{"compound": "pristine Ta(100)", "system": "recoil ejection of Ta from the surface, kick along the outward normal to the Ta atom, which has 9 Ta-Ta bonds to the surface and is outermost, 0.87 nm² cell at 0 K, one trajectory after a recoil of 9.841 eV", "method": "r2SCAN molecular dynamics", "Ta height change z(16.53 fs) − z(0) [angstrom]": 0.53, "Ta height change z(35.06 fs) − z(0) [angstrom]": 1.06, "Ta height change z(52.64 fs) − z(0) [angstrom]": 1.50, "Ta height change z(77.42 fs) − z(0) [angstrom]": 2.04, "Ta height change z(107.81 fs) − z(0) [angstrom]": 2.57, "Ta height change z(143.53 fs) − z(0) [angstrom]": 3.07}